Calculated properties

[r2SCAN ΔSCF on r2SCAN+rVV10 geometries] adsorbate-free Ir (111) facet, surface Ir atom (bonded to 9 Ir, and to Ta of the adsorbate; 0.1 Å above the adsorbate-free surface's top heavy atom) beside intact adsorbed Ta(NMe2)5, coverage 0.98 per nm² (remark: its lab check passed, but had no case like this; partly dissociated, with a bond stretched by over 18%): Ir 4f7/2 core-level binding energy relative to E_F (calibrated against one experimental peak) = 60.32 eV, Ir 4f7/2 relative binding energy (substrate line set to zero) = -0.49 eV, Ir 4f7/2 XPS shift due to initial-state effects, measured from the substrate's own peak = -0.60 eV, final-state term of ΔE_B(Ir 4f7/2) relative to the substrate peak = 0.11 eV